crystal, system, theory, remark, bond distance R(C–O) [Å], bond distance R(C–Co) [Å], carbon–nitrogen bond distance to the surface [Å], vertical offset Δz from the highest non-H atom of the pre-adsorption surface [Å]
bare β-Si₃N₄ (0001) surface, "C atom (bonded to O and Co, and to N of the surface; one of 2 alike) of intact adsorbed CoCp(CO)2, at a coverage of 0.67/nm²", r²SCAN+rVV10, "the surface is metastable, as it has a lower form", 1.37, 1.83, 1.35, 0.7